formula & symmetry & theory & remark & highest-frequency Γ mode without LO–TO splitting [cm⁻¹] \\
\hline
AuCu4NiSn2 & Amm2 & SevenNet-0 (machine-learned potential) & without LO-TO splitting & 203 \\